When AuPTe2 (space group No. 6) is calculated with PBEsol+D3(BJ), the D(E) averaged from about 0.2 eV below to about 0.2 eV above EF is 0.368 states/eV per atom and the mean Fermi velocity ⟨vF⟩ is 5.158 10⁵ m/s.
When Co5In2Ni (space group No. 160) is calculated with DFT-HSE06, the D(E) averaged from about 0.2 eV below to about 0.2 eV above EF is 0.241 states/eV per atom, the spin polarisation in the vicinity of the Fermi level is -20.54 % and the maximum spin magnetic moment on a single atom is 2.346 Bohr magnetons.